Computed values

Task: estimate the DFT-PBEsol result for EuNiPb3 in I4mm.
Answer: calculated bandgap 0.00 eV

Task: estimate the DFT-r2SCAN result for CoCu2Sn4 in C2/m.
Answer: volume per atom 18.7 Å³ per atom

Q: What does HSE06+D3 give for hexagonal close-packed krypton?
A: The volume per atom is 57.6 Å³ per atom.

Q: What does DFT-PBEsol give for BaZrO3 in I4/mcm (+2.25% shear strain between [100] and [001])?
A: The optical absorption threshold at 10 per micron is 4.066 eV, the reflectivity R(λ = 589 nm) is 16.06 %, the index of refraction n for 589 nm light is 2.338, the 589 nm extinction coefficient is 0.000, the index of refraction n for 193 nm light is 2.243 and the 193 nm extinction coefficient is 1.735.

Task: estimate the SCAN result for LaRuSnSi in P21/m, #11.
Answer: DOS within ~0.2 eV of E_F 0.337 states/eV per atom

Q: What does M06-HF give for cubic Sr2WCdO6?
A: The calculated direct gap E_g,dir is 11.23 eV.

Q: What does DFT-HSE06 give for AgGaSe2O8 in C2/m (+3.6% uniaxial strain along [001])?
A: The largest Ga–ligand distance in the first coordination shell is 1.994 Å and the ⟨ε_⊥⟩ is -0.081 %.

Q: What does DFT-PBEsol give for CrNbF6 in P4/mmm, #123 (spin-polarized, FM)?
A: The magnetic moment per atom is 0.23 μ_B/atom.

Q: What does HISS+SOC give for Ti6TeS in Amm2 (Amm2 order with 67% unlike pairs)?
A: The calculated bandgap is 0.00 eV.

Q: What does DFT-PBEsol give for Zn3Hg3Se5Te in C2/m, #12?
A: The E_f is -0.19 eV per atom.

Q: What does r2SCAN-L give for CaPt2ZnSi in P4/nmm, #129?
A: The E_f is -0.87 eV per atom.

Task: estimate the optB88-vdW result for TaMo3S4Te4 in Pm, #6.
Answer: DOS within ~0.4 eV of E_F 0.310 states/eV per atom

Q: What does DFT (LDA) give for CaMgCo4 in F-43m, #216 (uniaxial strain ε = +1.5% along [001])?
A: The DOS within ~0.2 eV of E_F is 1.478 states/eV per atom, the DOS spin polarization near E_F is -51.52 %, the max. atomic spin moment m_s is 1.268 μB, the spin-orbit-induced magnetic anisotropy energy (positive for an easy axis) is 0.050 meV per atom, the K_MCA (> 0 for an easy axis) is 0.599 MJ/m³ and the orbital part of the moment on the most strongly magnetic element is 0.101 μB.

Task: estimate the DFT-PBEsol result for MnNi5 in Cmmm, #65.
Answer: theoretical density 9.049 g cm⁻³, mean NN distance 2.452 Å, a-axis lattice constant 3.484 Å, cell length b 10.48 Å, lattice parameter c 3.502 Å and average Ni-site bond length (12 nearest neighbors) 2.469 Å

When unstrained CdTe (F-43m) is measured, the shear modulus is 14.2 GPa and the Young's modulus is 37.3 GPa. When unstrained CdTe (zincblende, F-43m) is measured, the Poisson's ratio is 0.41.
Q: What does rev-vdW-DF2 give for cadmium telluride in Pnma, #62 (cell parameters taken from HgTe)?
A: The G_VRH is 9.69 GPa, the aggregate Young's modulus Y (VRH) is 25.24 GPa and the Poisson's ratio (Voigt–Reuss–Hill average) is 0.303.

Task: estimate the HISS result for ZrPdSi in Pnma, #62 (under biaxial strain of +1.5% in the (001) plane).
Answer: calculated bandgap 0.00 eV